According to PBE0-D4//rev-vdW-DF2, the sublimation 1/2 Zn2(C8H18NO)2(Et)2(s) → ZnC10H23NO(g) (C8H18NO has SMILES CC(CC(C)(C)[O-])N(C)C) (crystal of discrete molecules packed in P-1, 1 f.u. in the primitive cell) (remark: the same calculation in rev-vdW-DF2 missed its lab check on differences between like compounds) has a static sublimation energy without vibrational contributions of 145.8 kJ/mol and a solid-to-gas enthalpy change at 298 K of 142.0 kJ/mol.
According to r²SCAN-D4//ωB97X-D3(BJ), the gas-phase ion-pair formation e⁻ + GaCl(NMe2) → GaCl⁻ + NMe2⁺ + e⁻ (remark: not checked against measurements; a ground state's spin is unsure; the ion is taken intact, though it has a lower isomer) has a 0 K thermochemical threshold energy of 9.13 eV.
At the ωB97X-D3(BJ) level, the product complex of the gas-phase ligand exchange Rh(acac)(cod) + Al(CH3)3 → Rh(CH3)(cod) + Al(acac)(CH3)2 (singlet; acac: acetylacetonate, cod: 1,5-cyclooctadiene) shows a r(Rh–O) of the scissile bond of 3.29 Å, a Mayer bond order of the Rh–O bond broken in the reaction of 0.00, a r(Al–C) of the scissile bond of 2.88 Å, a Mayer bond order of the Al–C bond broken in the reaction of 0.12, a Rh-C bond distance (bond that forms during the reaction) of 2.07 Å and a rhodium-carbon bond order from Mayer analysis for the bond that the reaction forms of 0.92.
According to HISS, an O vacancy in the near-interface region of SiO2 on strained Si0.75Ge0.25(001) (matched to Si) (4.5 Å deep in the a-SiO2 layer measured from interface 2, bonded to 2 Si) (remark: one site in one model; one charge is only metastable; the same calculation in HSE06 missed its lab check) has a trap energy E_T − E_V for the +1/0 transition, with respect to the Si0.75Ge0.25 valence band of -1.91 eV.
According to ωB97M-V//ωB97X-D3(BJ), the gas-phase ion-pair formation e⁻ + Ti(OMe)4 → Ti(OMe)3⁺ + OCH3⁻ + e⁻ (remark: not checked against measurements) has a 0 K thermochemical threshold energy of 9.12 eV.
At the binary-encounter-Bethe (BEB) theory on Hartree-Fock orbitals with an ωB97M-V threshold level, gaseous GaMe2(NHMe) (name: dimethyl(methylamido)gallium) (remark: not checked against measurements) shows a total EI cross section (70 eV) of 14.3 Å², a total EI cross section (100 eV) of 13.9 Å², a total EI cross section (200 eV) of 11.2 Å², a total EI cross section (500 eV) of 6.77 Å² and a total EI cross section (1000 eV) of 4.19 Å².
At the ωB97M-V//r²SCAN+rVV10 level, a full inhibitor layer of (dimethylamino)dimethyl(3,3,3-trifluoropropyl)silane (bound by SiMe2(C2H4CF3)(NMe2) + H* → SiC5H10F3* + C2H7N) on amorphous Al2O3 with 7.2 OH/nm² (inhibitor coverage 1.8 nm⁻² (molecules), 1.11 nm² cell) (remark: r2SCAN+rVV10 missed its lab check on layers' densities and losses; one patch of a glass that a learned potential made; the slab has a lower form) shows a mean energy of reaction per molecule of -1.34 eV and a ΔE_r of re-attaching the weakest-held molecule of -1.35 eV.
According to r²SCAN ΔSCF on r²SCAN+rVV10 geometries, a C atom (bonded to 3 H and In, and to Mo of the surface) of intact adsorbed InMe3 on uncovered (110) face of molybdenum (areal coverage of 0.89 per square nanometer) (remark: not checked against measurements; partly dissociated, with a bond stretched by over 18%; at best metastable, as a reacted form is lower) has a work-function-corrected C 1s BE shift (adsorbate-free surface Φ added) relative to C coordinated to 3 H and one In in trimethylindium (TMI) vapor of -1.57 eV, an initial-state part of the C 1s shift (relative to C bonded to 3 H and In in gaseous InMe3, after adding the adsorbate-free surface's work function) of 1.35 eV and a final-state (screening) part of the C 1s shift (relative to C bonded to 3 H and In in gaseous InMe3, after adding the adsorbate-free surface's work function) of -2.92 eV.
At the rev-vdW-DF2 on r²SCAN+rVV10 geometries level, the reaction P-O + H2O → P-OH + H-O of one molecule with one P-O bond in PSG with a 1:8 P:Si atomic ratio (modeled as Si32P4O74) (P–O scission at a site chosen as representative, 1.54 Å bond, target P bound to 4 O, leaving-group O shared by 1 P and 1 Si with a bridging angle of 157°) (remark: barely checked against measurements; the glass is a bond-switching model; probably about 0.2 eV too low, to judge by coupled cluster on molecules; the highest of 2 saddles; the H passes by way of another atom; a higher saddle may lie on the way) shows a transition-state energy relative to the gas-phase molecule and pristine glass of 1.16 eV.
At the DFT-LDA level, Ba,Nb-codoped polar orthorhombic HfO2 (Pca2₁) with 3.12% Ba and 6.25% Nb on the cation sites (fully relaxed, one Hf29Nb2BaO64 special quasirandom structure (SQS), single-domain, x_1 along the long axis and x_3 along P, with P referenced to fluorite) (remark: not checked against measurements) shows an elastic stiffness coefficient c44 (Voigt notation) of 91 GPa, an elastic stiffness coefficient c55 (Voigt notation) of 95 GPa and an elastic stiffness coefficient c66 (Voigt notation) of 133 GPa.
At the r²SCAN on HSE06 geometries level, the H-vacancy pair (H_i–V_N) in wurtzite gallium nitride (space group No. 186) (charge +1, spin 1/2, about Cs symmetry, nucleus: Ga with 1 H at 1.79 Å and 3 N at 1.90 to 1.91 Å, 3.46 Å from the atom with the most spin) (remark: this charge is never the stable one) shows a C_Q(⁶⁹Ga) of 53.7 MHz and a spin density integrated over the atom's Voronoi cell of 0.015 electrons.
According to DD-PBE0 on r²SCAN+rVV10 geometries, perovskite SrHfO3 with 2 substitutional Ga_Hf and 1 V_O in 8 formula units (lowest arrangement found, stress-free, space group Amm2) (remark: not checked against measurements) has a calculated E_g of 5.2 eV.
According to scalar-relativistic MP2, the Sr + Zr system (two neutral atoms in free space) (lowest-lying state found, measured from the free-atom dissociation limit) (remark: not checked against measurements) has a two-body interaction energy at 0.3 Å separation of 9495.0 eV, a two-body interaction energy at 0.6 Å separation of 1264.7 eV, a two-body interaction energy at 0.7 Å separation of 756.0 eV, a two-body interaction energy at 0.8 Å separation of 480.3 eV, a two-body interaction energy at 0.9 Å separation of 312.5 eV and a two-body interaction energy at 1 Å separation of 205.3 eV.
According to PBEsol ΔSCF on r²SCAN+rVV10 geometries, an N atom (bonded to 2 C and Si; accepting an H bond from O) of intact adsorbed SiMe2(NMe2)2 on (-111)-oriented monoclinic HfO2 after surface hydroxylation (2.3 × 10¹⁴ terminal and 2.3 × 10¹⁴ bridging OH groups/cm²) (areal coverage of 0.76 per square nanometer) (remark: not checked against measurements) has a N 1s photoemission peak shift on the binding-energy scale, taking N coordinated to 2 C and one Si in vapor-phase SiMe2(NMe2)2 as zero of 0.12 eV.
At the ωB97M-V//ωB97X-D3(BJ) level, e + IrClBr3 → Cl + IrBr3+ + 2e (dissociative ionization, gas phase) (remark: not checked against measurements; a ground state's spin is unsure) shows a 0 K thermochemical threshold energy of 11.49 eV.
According to rev-vdW-DF2, an adlayer of CH3O on Si-terminated C49-TiSi2(021) (axes a < c < b) (1.36 nm² cell) (remark: the surface itself rearranges; may be far too high, as forms that rebuild the surface were set aside) has a work function for an areal density of 12.5 adsorbates per nm² of 2.52 eV and a mean Bader charge per adsorbate at 12.5 per nm² of -0.83 e.
At the r2SCAN meta-GGA level, B on Si's site next to interstitial H in β-Si3N4 (space group P63/m) (net spin 1 μB at charge -1 and 0 μB at charge -2, in a metastable form at charge -2) (remark: one charge is never the lowest (negative U); it has rearranged away from the named sites; the pair isn't bound at some charges; such values missed their lab check) shows a structural relaxation energy of the q = -1 state from the atomic positions of the q = -2 state of 1.92 eV and a structural relaxation energy of the q = -2 state from the atomic positions of the q = -1 state of 1.66 eV.
At the a collision-limit estimate on ωB97M(2)//PBE0-D3(BJ) level, the gas-phase reaction SiMe(NMe2)3 → SiMe(NMe2)2 + NMe2 (remark: not checked against measurements) shows an upper-bound log10 k(p→∞) at 200 °C, with k in s⁻¹ of -25.1, an upper-bound log10 k(p→∞) at 300 °C, with k in s⁻¹ of -17.1 and an upper-bound log10 k(p→∞) at 400 °C, with k in s⁻¹ of -11.5.
At the r²SCAN-D4//PBE0-D3(BJ) level, the gas-phase reaction Al(iPr-amd)(C2H5)2 → Al(iPr-amd) + CH3CH2CH2CH3 (iPr-amd: N,N'-diisopropylacetamidinate) (remark: not checked against measurements) shows a molar reaction enthalpy at 298 K of 171.9 kJ/mol.
At the r²SCAN+rVV10 level, wurtzite AlN co-doped with Ca (4.17% of cation sites) and Ta (2.08% of cation sites) (cell and ions relaxed to zero stress, one Al45Ca2TaN48 SQS cell, single ferroelectric domain) (remark: not checked against measurements) shows an elastic stiffness coefficient c11 (Voigt notation) of 373 GPa, an elastic stiffness coefficient c12 (Voigt notation) of 138 GPa, an elastic stiffness coefficient c13 (Voigt notation) of 113 GPa, an elastic stiffness coefficient c33 (Voigt notation) of 339 GPa and an elastic stiffness coefficient c44 (Voigt notation) of 112 GPa.
At the PBE0-D3(BJ)//ωB97X-D3(BJ) level, the gas-phase formation of SiH2INHNH2 and HI from SiH2I2 and N2H4 by protonolysis shows a ΔH of reaction at 298 K of 16.8 kJ/mol.
According to rev-vdW-DF2, a single Pd adatom on α-cristobalite SiO2(101) with 4.9 single silanols per nm² (unreacted with the surface) (remark: the same calculation in r2SCAN+rVV10 missed its lab check) has a −E_ads, relative to the free atom (positive for stable adsorption) of 1.15 eV.
At the DFT (PBEsol) level, a single Ru adatom on two layers of pseudomorphic Ni on Cu(111) (remark: the added element's arrangement is assumed) shows a shortest adatom–Ni bond length at the global-minimum site of 2.28 Å, a z_ad − z_top(clean) at the lowest-energy site of 1.63 Å, an atoms-in-molecules (AIM) charge at the lowest-energy site of 0.04 e, a size of the adatom's Hirshfeld spin moment at its lowest-energy binding site of 2.15 μB and an energy of the hcp hollow relative to the fcc hollow of -0.094 eV.
According to r²SCAN+rVV10, an Mn adatom on suspended graphene with a V_4 vacancy (a C atom plus its three nearest neighbours) (remark: not checked against measurements; the atom falls into the opening, which then holds it; a hop in from further out wasn't calculated; leaving the opening costs more) has a through-sheet diffusion barrier from where the atom lands of 0.00 eV.